polar orthorhombic (Pca2_1) HfO₂, Si on 3.12% of cation sites, uncompensated O vacancies on 1.56% of O sites, fully relaxed, one Hf₃₁SiO₆₃ special quasirandom structure (SQS), single-domain, x_1 along the long axis and x_3 along P, with P referenced to fluorite | DFT (r2SCAN) (remark: not checked against measurements) | piezoelectric strain coefficient d33 -2.2 pm/V | piezoelectric strain coefficient d31 -3.8 pm/V | piezoelectric strain coefficient d32 -0.9 pm/V | piezoelectric strain coefficient d15 -4.0 pm/V | piezoelectric strain coefficient d24 10.5 pm/V | thin-film piezoelectric coefficient d33,f along c, substrate-clamped -3.52 pm/V
gas-phase reaction SnCl3(OiPr) → SnHCl3 + Me2CO | PBE0-D3(BJ) | imaginary frequency of the transition state (absolute value) 669 cm-1 | C···H separation in the TS structure for the bond undergoing scission 1.743 Å | Sn···O separation in the TS structure for the bond undergoing scission 2.123 Å | forming Sn-H bond length in the transition state 1.837 Å
NH₂/NH-terminated a-Si₃N₄ (4.3 NH₂ nm⁻², 4.3 NH nm⁻²), Al atom (bonded to 3 C, and to N of the surface) of intact adsorbed AlMe3, surface coverage 0.86 nm⁻² | PBEsol ΔSCF on r²SCAN+rVV10 geometries (remark: its lab check passed, but had no case like this; one small patch, and a learned potential made the glass; the surface is metastable, as it has a lower form; its calibration, in a metal, may not carry over) | Al 2p3/2 binding energy (referenced to the vacuum level of the adsorbate-free surface, calibrated to one measured line) 76.20 eV
Cu2O(100) with 5.6 bridging OH per nm² (a model of copper's native oxide), reaction O-H* + MoCl5 → O-MoCl4* + HCl, 1.43 nm² cell | optB88-vdW//r²SCAN+rVV10 (remark: r2SCAN+rVV10 missed its lab check on barriers; a lower path may exist) | TS energy relative to separated reactants -1.73 eV